First-principles data

Crystal, Case, Method, Remark, Result
the aqueous cleavage of the Sn-O bond of Sn(CH3)2(OH)-OSn(OH)2CH3 (a cluster model of a tin-oxo resist) by HF2⁻, "3 further explicit waters, etchant at 1 mol/L, a path on which the metal first binds the new group", ωB97M-V/SMD//B3LYP-D4, "this method missed its lab check; includes the metal's uptake of water; the metal may hold too few waters; forms with a further bridge, which can be much lower, were left out", "E_elec(RC) rel. to isolated reactants -81.6 kJ/mol; electronic energy change from the isolated reactants to the first TS (tin–fluorine bond formation and hydrogen transfer) -60.9 kJ/mol; ΔE_elec(separated reactants → IM1, bond unbroken, new metal-bound group other than H2O) -99.7 kJ/mol; ΔEel of INT2 vs. separated reactants (scissile bond intact, new non-aqua ligand on the metal) -118.9 kJ/mol; E(TS3) − E(separated reactants) for the step with 2 H transfers -70.7 kJ/mol; electronic energy of the third intermediate relative to the separated reactants, with the bond whole and a new group other than water on the metal -125.3 kJ/mol"
"Ti–O bond scission in Ti(OH)3-OTi(OH)3, a molecular model of TiO2, via acidic hydrolysis with H3O⁺ in water", "no further explicit solvent waters, etchant at 1 M, hydrolysis pathway", ωB97M-V/SMD//B3LYP-D4, "this method missed its lab check; includes the metal's uptake of water; the metal may hold too few waters; with so few waters the separated reactants lie too high, so the etchant seems too reactive; forms with a further bridge, which can be much lower, were left out", E_elec(RC) rel. to isolated reactants -96.2 kJ/mol; electronic energy of the transition state relative to the separated reactants (Ti-O breaks and H transfer) -29.7 kJ/mol; electronic energy of the product complex relative to the isolated reactants -47.9 kJ/mol
bond-breaking attack by two HF on the Si–C bond of the low-k SiOCH model cluster Si(OSiH3)(OH)2–CH3 in water, "3 extra explicit H2O, [preassociated etchant] = 1 M, associative mechanism", ωB97M-V/SMD//B3LYP-D4, this method missed its lab check, "E_elec(RC) rel. to isolated reactants -36.4 kJ/mol; electronic energy of TS1 (Si–F bond formation and 2 H transfers) relative to the separated reactants 4.1 kJ/mol; Eel(adduct intermediate) − Eel(separated reactants) -22.8 kJ/mol; relative electronic energy of TS2 (Si–C scission with 2 H transfers, separated reactants = 0) 96.8 kJ/mol; electronic energy of the product complex relative to the isolated reactants -138.6 kJ/mol"
aqueous cleavage of the Si-H bond of SiH(NH2)2-H (a cluster model of hydrogen-rich nitride or polysilazane) by water, "+3 explicit H2O, pure H2O, associative", ωB97M-V/SMD//B3LYP-D4, this method missed its lab check, E_elec(RC) rel. to isolated reactants -28.8 kJ/mol; electronic energy change from the isolated reactants to the first TS (silicon–oxygen bond formation and hydrogen transfer) 28.7 kJ/mol; electronic energy of intermediate 1 (adduct) referenced to the infinitely separated reactants 7.5 kJ/mol; electronic energy of TS2 (2 H transfers) relative to the separated reactants 8.3 kJ/mol; electronic energy change on forming the second intermediate (an adduct) from the isolated reactants -66.2 kJ/mol; E(TS3) − E(separated reactants) for the step with 2 H transfers -25.0 kJ/mol
the aqueous cleavage of the Si-H bond of Si(SiH3)3-H (a cluster model of silicon) by F⁻, "1 further explicit water, etchant at 1 mol/L, associative path", ωB97M-V/SMD//B3LYP-D4, "this method missed its lab check; with so few waters the separated reactants lie too high, so the etchant seems too reactive", E_elec(RC) rel. to isolated reactants -29.7 kJ/mol; electronic energy ΔE of the first TS (formation of the silicon-fluorine bond) with the isolated reactants as zero -16.8 kJ/mol; Eel(adduct intermediate) − Eel(separated reactants) -28.6 kJ/mol; electronic energy of TS2 (Si–H bond cleavage and H transfer) relative to separated reactants 62.5 kJ/mol; electronic energy of the product complex relative to the isolated reactants -61.3 kJ/mol
the aqueous cleavage of the In-As bond of In(OH)2(H2O)-AsH2 (a cluster model of InAs) by water, "4 further explicit waters, in pure water, hydrolysis", ωB97M-V/SMD//B3LYP-D4, this method missed its lab check; includes the metal's uptake of water; the metal may hold too few waters, E_elec(RC) rel. to isolated reactants -74.4 kJ/mol; TS1 (H transfer) ΔEel vs. infinitely separated reactants 39.4 kJ/mol; electronic energy of the intermediate relative to the separated reactants (with the bond whole and no new group other than water on the metal) -18.5 kJ/mol; electronic energy change from the isolated reactants to transition state 2 (In-As bond dissociation) -17.0 kJ/mol; electronic energy of the product complex relative to the isolated reactants -20.3 kJ/mol
the aqueous oxidation of the Si-Si bond of Si(OH)3-Si(SiH3)3 (a cluster model of silicon) by H2O2, "3 further explicit waters, etchant at 1 mol/L, multistep oxidation", ωB97M-V/SMD//B3LYP-D4, this method missed its lab check, "E_elec(RC) rel. to isolated reactants -48.1 kJ/mol; electronic energy change from the isolated reactants to the first TS (silicon–oxygen bond formation and hydrogen transfer) 6.3 kJ/mol; Eel(adduct intermediate) − Eel(separated reactants) 6.3 kJ/mol; electronic energy of the second transition state relative to the separated reactants (Si-O forms, Si-Si breaks, O-O breaks and 2 H transfers) 28.4 kJ/mol; electronic energy of the product complex relative to the isolated reactants -566.6 kJ/mol"
the aqueous cleavage of the Ta-O bond of TaO(OH)2-OTaO(OH)2 (a cluster model of Ta2O5) by OH⁻, "no further explicit waters, etchant at 1 mol/L, hydrolysis", ωB97M-V/SMD//B3LYP-D4, "this method missed its lab check; includes the metal's uptake of water; the metal may hold too few waters; with so few waters the separated reactants lie too high, so the etchant seems too reactive; forms with a further bridge, which can be much lower, were left out", "E_elec(RC) rel. to isolated reactants -167.1 kJ/mol; electronic activation energy ΔE‡ for breaking the Ta–O bond, referenced to infinitely separated reactants -109.6 kJ/mol; electronic energy of the product complex relative to the isolated reactants -105.3 kJ/mol"
"Ge–Se bond scission in GeH2(OH)-SeGeH3, a molecular model of GeSe, via acidic hydrolysis with H3O⁺ in water", "associative attack at 1 molar etchant, with 3 more water molecules included explicitly", ωB97M-V/SMD//B3LYP-D4, "this method missed its lab check; probably too high, as the hydronium must stay beside the bond", E_elec(RC) rel. to isolated reactants -42.5 kJ/mol; electronic energy of the first transition state relative to the separated reactants (4 H transfers) 36.5 kJ/mol; electronic energy of the first intermediate relative to the separated reactants (with the bond whole) 37.9 kJ/mol; electronic energy change on forming the second intermediate (an adduct) from the isolated reactants 14.5 kJ/mol; TS3 electronic energy referenced to the free reactants (Ge-Se bond-breaking and H-transfer step) 15.0 kJ/mol; electronic energy of the product complex relative to the isolated reactants -6.5 kJ/mol
the aqueous oxidation of the Ga-P bond of Ga(OH)2(H2O)-PH2 (a cluster model of GaP) by H2O2, "4 further explicit waters, etchant at 1 mol/L, multistep oxidation", ωB97M-V/SMD//B3LYP-D4, this method missed its lab check; includes the metal's uptake of water; the metal may hold too few waters, "E_elec(RC) rel. to isolated reactants -74.6 kJ/mol; electronic energy of TS1 (Ga–O bond formation and 2 H transfers) relative to the separated reactants -11.1 kJ/mol; ΔE_elec(separated reactants → IM1, bond unbroken, new metal-bound group other than H2O) -61.3 kJ/mol; electronic energy of TS2 (2 H transfers) relative to the separated reactants 13.6 kJ/mol; ΔEel of INT2 vs. separated reactants (scissile bond intact, new non-aqua ligand on the metal) -45.6 kJ/mol; electronic energy of the product complex relative to the isolated reactants -413.0 kJ/mol"
aqueous-phase hydrolysis of the Cd-Te linkage by water in the Cd(OH)(H2O)2-TeH cluster representing CdTe, "hydrolysis in pure water, 3 additional explicit water molecules", ωB97M-V/SMD//B3LYP-D4, this method missed its lab check; a structure keeps a stray imaginary mode; includes the metal's uptake of water; the metal may hold too few waters, "E_elec(RC) rel. to isolated reactants -77.2 kJ/mol; electronic activation energy ΔE‡ for breaking the Cd–Te bond, referenced to infinitely separated reactants -8.9 kJ/mol; electronic energy of the product complex relative to the isolated reactants -6.5 kJ/mol"
attack of HF(aq) that breaks the Si–N bond of Si(NH2)2(OH)-NHSiH3 (a cluster representing silicon nitride), "1 further explicit water, etchant at 1 mol/L, associative path", ωB97M-V/SMD//B3LYP-D4, this method missed its lab check, E_elec(RC) rel. to isolated reactants -48.7 kJ/mol; electronic energy ΔE of the first TS (formation of the silicon-fluorine bond) with the isolated reactants as zero -44.3 kJ/mol; electronic energy of intermediate 1 (adduct) referenced to the infinitely separated reactants -116.3 kJ/mol; electronic energy of TS2 (2 H transfers) relative to the separated reactants -38.2 kJ/mol; electronic energy change on forming the second intermediate (an adduct) from the isolated reactants -66.1 kJ/mol; third-step (Si–N bond scission) transition-state electronic energy relative to the reactants at infinite separation -49.2 kJ/mol
Si–H oxidation in SiH(SiH3)2–H (Si model cluster) by HO2⁻(aq), "6 extra explicit H2O, [etchant] = 1 M, multistep oxidation pathway", ωB97M-V/SMD//B3LYP-D4, this method missed its lab check, E_elec(RC) rel. to isolated reactants -23.5 kJ/mol; electronic energy ΔE of the first TS (formation of the silicon-oxygen bond) with the isolated reactants as zero -28.3 kJ/mol; Eel(adduct intermediate) − Eel(separated reactants) -37.7 kJ/mol; Eel(TS2) − Eel(separated reactants) for H-O bond formation and Si-H and O-O bond cleavage 38.0 kJ/mol; electronic energy of the product complex relative to the isolated reactants -472.2 kJ/mol
aqueous hydrolysis of the B-N bond in the boron nitride cluster model B(NH2)2-NHB(NH2)2, "+3 explicit H2O, pure H2O, associative", ωB97M-V/SMD//B3LYP-D4, this method missed its lab check, E_elec(RC) rel. to isolated reactants -46.3 kJ/mol; electronic energy ΔE of the first TS (formation of the boron-oxygen bond) with the isolated reactants as zero 41.8 kJ/mol; electronic energy of intermediate 1 (adduct) referenced to the infinitely separated reactants -43.8 kJ/mol; electronic energy of the second transition state (hydrogen transfer) with respect to the isolated reactants -10.7 kJ/mol; electronic energy change on forming the second intermediate (an adduct) from the isolated reactants -19.3 kJ/mol; electronic energy of the third saddle point (H transfer) relative to the separated-reactant limit -4.6 kJ/mol
the aqueous cleavage of the Hf-O bond of Hf(OH)F2-OHf(OH)3 (a cluster model of HfO2) by acid hydrolysis with H3O⁺, "3 further explicit waters, etchant at 1 mol/L, hydrolysis", ωB97M-V/SMD//B3LYP-D4, "this method missed its lab check; includes the metal's uptake of water; the metal may hold too few waters; forms with a further bridge, which can be much lower, were left out", "E_elec(RC) rel. to isolated reactants -219.8 kJ/mol; electronic activation energy ΔE‡ for breaking the Hf–O bond, referenced to infinitely separated reactants -149.6 kJ/mol; electronic energy of the product complex relative to the isolated reactants -170.0 kJ/mol"